Calculated properties

Calculations on Ga_{Si} (next to 3 Ge and 1 Si) in ordered Ge₀.₇₅Si₀.₂₅ (space group C2) (1 in 6) with HSE06 yield a substitution energy of 0.53 eV.